Simulation summary

rev-vdW-DF2 run on dissociation of adsorbed cyclo[C(C(CH2)(CH3))CHCHC(CH3)CHCH] into cyclo[C(C(CH2)2)CHCHC(CH3)CHCH]* and H* on Ru(10-15) finished: dTS(C-H), breaking bond = 1.48 angstrom, transition-state imaginary-mode wavenumber with immobile slab atoms, sign dropped = 767 cm^-1, net Bader charge of the adsorbate at the transition state = -0.70 e, ZPE difference between transition state and initial state = -0.20 eV